DFT results

When the point defect As(Pd)⁰ in Sr₃Pd₂As₃ in P2₁/m (32-atom supercell, elemental reference states) is calculated with DFT (PBEsol), the defect formation energy is 1.03 eV.
We ran DFT (r2SCAN) on the point defect Zr(Ta) in Ti₃TaIn₂C₂ in P3m1 (1/4 substitution) and found that its lattice constant a is 3.151 Å, its lattice constant c is 14.23 Å, its mean distance from the doped site to its 3 nearest neighbours is 2.283 Å and its change in volume per atom is 1.412 %.
We ran SevenNet-0+D3(BJ) (machine-learned potential) on the point defect V(S)⁰ (site 4 of 8) in Hf₂TiSnS₈ in P3m1 (36-atom supercell, elemental reference states) and found that its defect formation energy is 1.96 eV.
We ran DFT (PBEsol) on TbCuSi in P63/mmc and found that its density of states within about 0.4 eV of the Fermi level is 2.311 states/eV per atom, its spin polarisation near the Fermi level is -79.55 % and its largest spin moment on one atom is 5.934 μB. In the lab, TbCuSi (P63/mmc) shows an ordered moment of 8.7 μB (Ni2In type, for Tb).
We ran hybrid DFT (HSE06) on Ca₆Mg₅Al in C2/m and found that its density of states within about 0.4 eV of the Fermi level is 0.584 states/eV per atom.
When the point defect V(Te)⁰ (site 1 of 2) in Y₈Bi₃SbTe₄ in R3̄m (supercell size: 32 atoms) is calculated with DFT (LDA), the density of states within about 0.4 eV of the Fermi level is 0.449 states/eV per atom.
We ran GAM on Rb₂ReFCl₅ in I4mm and found that its largest spin moment on one atom is 2.339 μB.
We ran DFT (r2SCAN) on the point defect Fe(Ni) (site 2 of 3) in Co₃Pd₂Ni₃ in P3m1 (8.33% Fe doping) and found that its density of states within about 0.4 eV of the Fermi level is 0.949 states/eV per atom, its spin polarisation near the Fermi level is -69.74 %, its net spin moment of the cell is 37.11 μB and its largest spin moment on one atom is 3.213 μB.
We ran DFT (r2SCAN) on a (100) slab of InAl₈ in I4/mmm (slab thickness = 8.8 Å) and found that its density of states within about 0.2 eV of the Fermi level is 0.354 states/eV per atom.
When the point defect Hᵢ⁰ in Ta₈Pt in I4/mmm (27-atom host supercell, Ta-rich regime) is calculated with TM (remark: doubtful: it includes the strain energy of another functional's geometry), the defect formation energy is -0.30 eV.
When the point defect Cd(Mg) in MgHfZn₂ in Fm3̄m (1/8 substitution) is calculated with SevenNet-0 (machine-learned potential), the substitution energy is 0.33 eV.
We ran PBEsol+D3(BJ) on the point defect V(Ga)⁰ (site 2 of 2) in InGa₆P₇ in R3 (supercell size: 28 atoms) (remark: doubtful: the moment doesn't fit the electron count, so bands are partly filled on this k-mesh) and found that its net spin moment of the cell is 1.225 μB and its largest spin moment on one atom is 0.162 μB.